First-principles data

[r²SCAN molecular dynamics] amorphous HfO2 with 6.7 OH per nm², then modified (added HCl: 3.3 per nm²), recoil ejection of HfCl(OH2) from the surface, kick along the outward normal to the group fragment of 1 Hf, 1 Cl, 1 O and 2 H as a whole, which has 5 Hf-O bonds to the surface and whose Hf lies 2.37 Å below the highest atom, 1.19 nm² cell at 0 K, one trajectory after a recoil of 11.6 eV, the departing fragment being the kicked atoms with any ligands that hung on them, less any that have broken away (remark: may be off, as the trajectory didn't conserve energy well; a learned potential made the glass): force pulling the departing fragment back (at 17.8 fs) = 6.12 eV/Å, force pulling the departing fragment back (at 37.3 fs) = 6.74 eV/Å, force pulling the departing fragment back (at 61.3 fs) = 3.80 eV/Å, force pulling the departing fragment back (at 94.3 fs) = 3.34 eV/Å, force pulling the departing fragment back (at 140.8 fs) = 0.68 eV/Å, force pulling the departing fragment back (at 206.8 fs) = -0.70 eV/Å